DFT results

Crystal & Symmetry & Functional & Remark & ΔH$_{mix}$ relative to NiSi$_2$ (Fm$\bar{3}$m) and RuSi$_2$ (Fm$\bar{3}$m) [meV atom⁻¹] \\
\hline
NiRuSi$_4$ & P4/mmm, tetragonal & r2SCAN meta-GGA & doubtful: it includes the strain energy of another functional's geometry & -62.57 \\
Ni$_3$RuSi$_8$ & Pm$\bar{3}$m, cubic & PBE+rVV10L & doubtful: it includes the strain energy of another functional's geometry & -53.21 \\